{"formula": "Pb2HfTiO6", "sg": "Pmm2, #25", "xc": "PBE", "remark": "doubtful: it includes the strain energy of another functional's geometry", "heat of formation [eV/atom]": -2.45}
{"formula": "Mn3FeSi4", "sg": "R3", "xc": "optB88-vdW", "remark": "doubtful: it includes the strain energy of another functional's geometry", "heat of formation [eV/atom]": -0.36}
{"formula": "HfTi3", "sg": "Pmmm, #47", "xc": "AM05", "heat of formation [eV/atom]": 0.08}
{"formula": "HfZrSe4", "sg": "Cmmm, #65", "xc": "PBEsol", "heat of formation [eV/atom]": -1.18}
{"formula": "zinc indium selenide (ZnIn2Se4)", "sg": "Aem2, #39", "xc": "PBEsol", "heat of formation [eV/atom]": -0.55}
{"formula": "K2Li2Ta3NbO12", "sg": "R3, #146", "xc": "SevenNet-0 (machine-learned potential)", "heat of formation [eV/atom]": -2.62}
{"formula": "LiZnGa2", "sg": "P2/m, #10", "xc": "PBEsol", "heat of formation [eV/atom]": -0.15}
{"formula": "ErFe2Co6As5", "sg": "Pmmn, #59", "xc": "PBE", "heat of formation [eV/atom]": -0.33}
{"formula": "lead zirconate titanate 50/50 (Pb2ZrTiO6)", "sg": "P4/mbm, #127", "xc": "PBEsol", "heat of formation [eV/atom]": -2.47}
{"formula": "SnSi2O6", "sg": "C222, #21", "xc": "PBE", "heat of formation [eV/atom]": -2.16}
{"formula": "Ti3Ru2Al3", "sg": "Pmm2, #25", "xc": "PET-OMat-S (machine-learned potential)", "heat of formation [eV/atom]": -0.49}
{"formula": "cobalt monotelluride (CoTe)", "sg": "P63/mmc, #194", "xc": "LDA", "remark": "doubtful: it includes the strain energy of another functional's geometry", "heat of formation [eV/atom]": -0.15, "measured": "formation enthalpy = -38 kJ/mol (298 K)"}
{"formula": "LuVS4", "sg": "I41/amd", "xc": "r2SCAN", "heat of formation [eV/atom]": -1.37}
{"formula": "Ti2SiGe", "sg": "Pmma, #51", "xc": "PBEsol", "heat of formation [eV/atom]": -0.43}
{"formula": "TaNbC2", "sg": "P-6m2, #187", "xc": "LDA", "heat of formation [eV/atom]": -0.24}
{"formula": "WMoSe4", "sg": "P-6m2", "xc": "optB88-vdW", "heat of formation [eV/atom]": -0.62}